According to PBEsol, a (001) slab of Ho₂Pt (space group Pnma) has a surface energy of 1.12 J/m². According to r2SCAN, a (310) slab of Hf₂Ta₄Rh₅Ir₂Sb₇ (space group P1) (remark: may be polar) has a surface energy of 1.81 J/m². According to r2SCAN, a (100) slab of AlIrTa₂O₈ (space group P-42₁m) has a surface energy of 1.53 J/m². According to r2SCAN, a (10-1) slab of dmitryivanovite (monocalcium aluminate) (remark: perhaps lowered by a distortion) has a surface energy of 1.31 J/m². At the r2SCAN+rVV10 level, a (10-14) slab of HgZnSeS (space group R3m) shows a surface energy of 0.51 J/m². At the r2SCAN level, a (331) slab of SrCaNi₄ (space group F-43m) shows a surface energy of 1.01 J/m². According to r2SCAN, a (001) slab of LaPrNi₈Ru₂ (space group Pmma) has a surface energy of 1.78 J/m². According to r2SCAN+rVV10, the (10-17) surface of Pb2BiTe4 (space group R-3m) has a surface energy of 0.32 J/m².